Formula  System  Method  Remark  Hf-O bond length (min) [angstrom]  max. Hf-O bond distance [angstrom]  Interatomic distance of the Hf-O bond (substrate to adsorbate) [angstrom]
hydroxylated monoclinic HfO2(-111), with 2.3 terminal OH and 2.3 bridging OH per nm²  surface Hf atom (bonded to 6 O, and to O of the adsorbate; 2.0 Å below the adsorbate-free surface's top heavy atom) beside reacted COS (turned into CHO2S (with OH from the slab, on Hf)), coverage 0.76 per nm²  r²SCAN+rVV10  other products may be lower  2.07  2.20  2.21